crystal & space group & theory & result \\
\hline
Zn3FeInO6 & R3m & r2SCAN+U & n-type DOS effective mass 0.84 m_e; Nc at 300 K 1.9e+19 cm⁻³; energy separation to the next conduction band of the same spin 0.48 eV; mh* 2.3 m_e; mh* (DOS) 4.2 m_e; 300 K effective density of valence-band states NV 2.2e+20 cm⁻³ \\
Sr₄GeAs₄ & P4₂/nmc, no. 137 & r2SCAN+rVV10 & n-type DOS effective mass 0.73 m_e; Nc at 300 K 1.6e+19 cm⁻³; energy separation to the next conduction band 0.43 eV; mh* 0.86 m_e; mh* (DOS) 1.8 m_e; 300 K effective density of valence-band states NV 5.9e+19 cm⁻³ \\
BaHg₂ZnF₈ & P2/m, no. 10 & DFT (r2SCAN) & n-type DOS effective mass 0.50 m_e; Nc at 300 K 8.9e+18 cm⁻³; energy separation to the next conduction band 2.17 eV; mh* 3.6 m_e; mh* (DOS) 5.7 m_e; 300 K effective density of valence-band states NV 3.4e+20 cm⁻³ \\
CuZnBr₄ & I4̄, no. 82 & r2SCAN+rVV10 & n-type DOS effective mass 3.4 m_e; Nc at 300 K 1.5e+20 cm⁻³; energy separation to the next conduction band of the same spin 3.26 eV; energy of the opposite-spin conduction band minimum above the CBM 3.29 eV; mh* 2.5 m_e; mh* (DOS) 5.0 m_e \\
Rb₂KNa₃Br₆ & C2/m, no. 12 & r2SCAN+rVV10 & n-type DOS effective mass 0.36 m_e; Nc at 300 K 5.3e+18 cm⁻³; energy separation to the next conduction band 1.39 eV; mh* 3.4 m_e; mh* (DOS) 4.4 m_e; 300 K effective density of valence-band states NV 2.3e+20 cm⁻³ \\
Cs₃HgMn₂Br₉ & R3m, no. 160 & r2SCAN+U+rVV10 & n-type DOS effective mass 0.64 m_e; Nc at 300 K 1.3e+19 cm⁻³; energy separation to the next conduction band of the same spin 0.66 eV; mh* 1.8 m_e; mh* (DOS) 4.4 m_e; 300 K effective density of valence-band states NV 2.3e+20 cm⁻³ \\
CoInGa₂O₆ & C2/c, no. 15 & r2SCAN+U & n-type DOS effective mass 17 m_e; Nc at 300 K 1.7e+21 cm⁻³; energy separation to the next conduction band of the same spin 0.00 eV; mh* 3.9 m_e; mh* (DOS) 6.0 m_e; 300 K effective density of valence-band states NV 3.7e+20 cm⁻³ \\
Ba2CuReO6 & R-3m & DFT (r2SCAN) & n-type DOS effective mass 3.9 m_e; Nc at 300 K 1.9e+20 cm⁻³; energy separation to the next conduction band 0.10 eV; mh* 2.4 m_e; mh* (DOS) 6.9 m_e; 300 K effective density of valence-band states NV 4.5e+20 cm⁻³ \\
BaMgSnAs₂ & Cmc2₁, no. 36 & r2SCAN+rVV10 & n-type DOS effective mass 1.6 m_e; Nc at 300 K 5.1e+19 cm⁻³; energy separation to the next conduction band 0.00 eV; mh* 0.59 m_e; mh* (DOS) 0.90 m_e; 300 K effective density of valence-band states NV 2.1e+19 cm⁻³ \\
Cs2Rb2OI2 & I4/mmm & r2SCAN+rVV10 & n-type DOS effective mass 0.36 m_e; Nc at 300 K 5.4e+18 cm⁻³; energy separation to the next conduction band 0.43 eV; mh* 1.7 m_e; mh* (DOS) 6.2 m_e; 300 K effective density of valence-band states NV 3.8e+20 cm⁻³ \\
Sm₃BiO₇ & Cmcm, no. 63 & DFT (r2SCAN) & n-type DOS effective mass 0.68 m_e; Nc at 300 K 1.4e+19 cm⁻³; energy separation to the next conduction band 1.04 eV; mh* 1.9 m_e; mh* (DOS) 2.4 m_e; 300 K effective density of valence-band states NV 9.3e+19 cm⁻³ \\
RbPuO₃ & Pm3̄m, no. 221 & DFT (r2SCAN) & n-type DOS effective mass 44 m_e; Nc at 300 K 7.4e+21 cm⁻³; energy separation to the next conduction band of the same spin 0.17 eV; mh* 1.9 m_e; mh* (DOS) 4.6 m_e; 300 K effective density of valence-band states NV 2.5e+20 cm⁻³ \\
SmTbO₂Te & I4mm, no. 107 & DFT (r2SCAN) & n-type DOS effective mass 5.1 m_e; Nc at 300 K 2.9e+20 cm⁻³; energy separation to the next conduction band 1.33 eV; mh* 0.48 m_e; mh* (DOS) 2.7 m_e; 300 K effective density of valence-band states NV 1.1e+20 cm⁻³ \\
RbAgYBr5 & C2/c & r2SCAN+rVV10 & n-type DOS effective mass 0.71 m_e; Nc at 300 K 1.5e+19 cm⁻³; energy separation to the next conduction band 0.34 eV; mh* 2.1 m_e; mh* (DOS) 1.8 m_e; 300 K effective density of valence-band states NV 6.2e+19 cm⁻³ \\
BaSr₂Al₂P₄ & C2/m, no. 12 & r2SCAN+rVV10 & n-type DOS effective mass 0.58 m_e; Nc at 300 K 1.1e+19 cm⁻³; energy separation to the next conduction band 0.82 eV; mh* 0.54 m_e; mh* (DOS) 0.99 m_e; 300 K effective density of valence-band states NV 2.5e+19 cm⁻³ \\
C3H9Cl4SSb & C2/c & r2SCAN+rVV10 & n-type DOS effective mass 3.7 m_e; Nc at 300 K 1.8e+20 cm⁻³; energy separation to the next conduction band 0.00 eV; mh* 1.7 m_e; mh* (DOS) 3.4 m_e; 300 K effective density of valence-band states NV 1.6e+20 cm⁻³ \\